DFT results

| Crystal | Space group | System | Method | Remark | Change in work of separation per C solute atom vs. the undoped crystal, without surface relaxation [eV] | Maximum traction under rigid separation (estimated at the r2SCAN peak-traction opening) [GPa] | Relative change in cohesive strength vs. the pure crystal (estimated at the r2SCAN peak-stress separation) [%] |
|---|---|---|---|---|---|---|---|
| iridium | Fm-3m | cleavage fracture along a (111) sheet of C_i defects, Γ_C = 3.91 nm⁻² (1 per 4 primitive 2D cells), cell charge q = 0, cleaved between atomic planes spaced by 2.22 Å | PBEsol on rescaled r2SCAN geometries | not checked against measurements | -1.56 | 39.4 | -12.0 |